First-principles data

* ilmenite-type LiNbO₃ (space group R-3, no. 148), ε_biax = -2% in the (11-20) plane: DFT-PBEsol total energy per atom referenced to zero strain 4.413 meV atom⁻¹, direction-averaged in-plane stress σip (positive for tension) -3.309 GPa
* hexagonal BaZnSi (space group P-6m2, no. 187): PET-OMat-S (machine-learned potential) second-order elastic constant C44 23.85 GPa, Poisson's ratio (Voigt–Reuss–Hill average) 0.228, speed of sound (longitudinal, polycrystalline) 4.123 km/s, shear sound speed (polycrystalline) 2.447 km/s, θD from elastic constants 268.1 K
* AuCrO2 (space group R-3m): DFT-HSE06 (remark: not the ground state) atomic volume 12.0 A^3/atom
* monoclinic Tl₂HSBr (space group P2₁/m, no. 11): DFT (LDA) average electron effective mass 0.29 m₀
* trigonal BaBe₂P₂ (space group P-3m1, no. 164): PET-OMat-S (machine-learned potential) lowest zone-center optical phonon frequency (negative if imaginary) 102.4 cm⁻¹
* tetragonal Ta₇Ir (space group I4/mmm, no. 139): DFT (LDA) D(E) averaged from about 0.2 eV below to about 0.2 eV above EF 0.680 states/eV per atom
* Sr2CaPbTe4 (space group P2/m): DFT (LDA) (remark: doubtful: it includes the strain energy of another functional's geometry) formation enthalpy -1.36 eV/atom
* orthorhombic BaSrPb₂Sb₂O (space group Imm2, no. 44): DFT-HSE06 formation enthalpy -1.01 eV/atom